Computed values

an O dangling bond (backed by one Ge) near the interface of GeO2 on Ge(111), 5.3 Å into the amorphous GeO2 from interface 2; TASK (remark: one site in one model; shallow levels aren't counted); stable charge q for EV ≤ EF ≤ EC of Ge -1 e